First-principles data

Q: What does r2SCAN meta-GGA give for Pt substituting for Al in B2 IrAl (space group Pm-3m) (1 in 16)?
A: The unit-cell parameter a is 3.003 angstrom, the average distance from the dopant site to its 8 nearest neighbors is 2.672 angstrom and the ΔV_atom/V_atom is 1.014 %.

Q: What does PBEsol+DMFT give for Pd3Cd (space group P63/mmc, hexagonal)?
A: The maximum PM-phase persistent d-shell moment is 0.034 μB, the instantaneous d-shell moment (maximum over sites) is 0.536 μB and the QP mass enhancement is 1.048.

Q: What does HSE06 hybrid DFT give for NiRe2O8 (space group P-3m1, trigonal)?
A: The calculated largest gap near E_F is 4.928 eV, the calculated HOMO-LUMO gap is 4.928 eV and the maximum local spin moment is 1.764 μB.

Task: estimate the PET-OMat-S (machine-learned potential) result for Cu_{Cr}⁰ in CuZnCr4S8 (space group I-4m2, tetragonal) (28-atom supercell, referenced to the pure elements).
Answer: defect formation energy 2.2 eV